First-principles data

DFT-LDA gives PbCdSSe (C2/m) a direction-averaged hole mass m$_h$ (harmonic mean) of 0.420 mₑ. HSE12s gives the lithium hafnium sulfide Li$_4$HfS$_4$ (No. 121) a calculated energy band gap of 4.18 eV. HSE06 hybrid DFT gives intermetallic Zr$_2$PdZn$_3$In$_2$ (No. 115) (in the unit cell of Zr$_2$PdCu$_3$In$_2$) a calculated energy band gap of 0.00 eV. As measured, Ni2P (P-62m) at ambient pressure has a band gap of 0 eV (metallic, no gap). r2SCAN+SOC gives the nickel phosphide Ni$_2$P (No. 140) (pressurized to 8 GPa) a calculated energy band gap of 0.00 eV. r2SCAN+D3(BJ) gives Cs$_2$Na$_2$OAt$_2$ (No. 139) (remark: without LO-TO splitting) a highest-frequency Γ mode without LO–TO splitting of 295 cm-1. r2SCAN meta-GGA predicts that the indium aluminum antimonide In$_2$AlSb$_3$ (No. 8) has a density of states within about 0.2 eV of the Fermi energy of 0.389 states/eV per atom. vdW-DF-C09 gives theta-Al$_2$Cu a density of states within about 0.2 eV of the Fermi energy of 0.342 states/eV per atom. r2SCAN meta-GGA gives CaPb$_4$Se$_4$S (No. 87) an average high-frequency dielectric constant of 12.61 and an orientationally averaged refractive index in the long-wavelength limit of 3.550. HSE06 hybrid DFT gives TaPdAl (I4mm) a density of states within about 0.2 eV of the Fermi energy of 0.295 states/eV per atom, an average v$_F$ of 5.333 10⁵ m/s, a Voigt–Reuss–Hill shear modulus of 90.07 GPa, a modulus of elasticity (Hill average) of 233.1 GPa, an elastic constant C$_{11}$ of 318.6 GPa and an elastic constant C$_{12}$ of 114.0 GPa. DFT (PBEsol) gives the cesium lutetium sulfide CsLuS$_2$ (No. 166) a lowest ω$_{opt}$(Γ) (< 0 if imaginary) of 57.05 cm-1. HSE06 hybrid DFT predicts that intermetallic NbPd$_4$ (No. 87) (biaxially strained by -1.5% in the (001) plane) has a lowest ω$_{opt}$(Γ) (< 0 if imaginary) of 126.2 cm-1. HSE06 hybrid DFT predicts that Al$_4$S$_4$TeSe (No. 44) has an atomic volume of 25.2 Å³ per atom.